When the (110) Fe6PtPdNi2 surface (space group P4mm, no. 99) (3.7 Å film) is calculated with HSEsol, the computed energy band gap is 0.00 eV. When Lu on the Pt site (next to 6 Te) in mitrofanovite Pt3Te4 (space group R-3m, no. 166) (1 in 21) is calculated with PET-OMAD-S (machine-learned potential), the substitution energy E_sub is -0.31 eV. We ran r2SCAN on Sc on the Mg site (site 2 of 2) in MgBiO3 (space group R3, no. 146) (1 in 8) and found that its substitution energy E_sub is -2.53 eV. When Zn on the In site in K2TlInO4 (space group P2/m, no. 10) (1 in 4) is calculated with HSE06, the computed widest gap in the density of states around E_F is 1.885 eV, the computed ε(lowest unoccupied) − ε(highest occupied) is 0.477 eV, the total spin magnetic moment of the cell is 1 Bohr magnetons and the largest atomic spin magnetic moment is 0.259 Bohr magnetons. We ran r2SCAN on W substituting for Bi in Sc2BiS (space group R-3m) (1 in 7) and found that its N(E) within ~0.4 eV of E_F is 0.587 states/eV per atom. When a neutral Au self-interstitial in Sr2AuAl7 (space group P4mm, no. 99) (40-atom cell, from the pure elements) is calculated with PET-OMAD-S (machine-learned potential), the E_form is 0.81 eV. When La3Y6In9Bi2Te16 (space group P1, no. 1) (close pair) is calculated with r2SCAN, the unit-cell edge length a is 10.49 Å, the cell parameter along the b axis is 10.52 Å, the unit cell dimension c is 13.04 Å and the shortest Bi···Bi pair distance d_min is 4.468 Å. We ran HSE06 on the (101) surface of La5PtZn4 (space group P4/mmm) (14.5 Å film) and found that its computed energy band gap is 0.00 eV. We ran HSE06 on the (111) surface of Cs2CeCl6 (space group Fm-3m) (6.1 Å film) and found that its computed lowest direct band-gap energy E_dir is 3.541 eV. When Ti on the Co site in PdCoO2 delafossite (1 in 7) is calculated with r2SCAN, the unit-cell edge length a is 2.844 Å, the unit cell dimension c is 17.97 Å, the ⟨d_NN⟩ (dopant site, 6-fold coordination) is 1.960 Å and the change in average atomic volume is 2.198 %. We ran r2SCAN+D3(BJ) on S on the As site (site 1 of 3) in AsTe (space group P-3m1, no. 164) (1 in 24) and found that its computed ε(lowest unoccupied) − ε(highest occupied) is 0.000 eV. When HfTiNb6 (space group Cmmm) is calculated with PBEsol, the N(E) within ~0.4 eV of E_F is 1.501 states/eV per atom.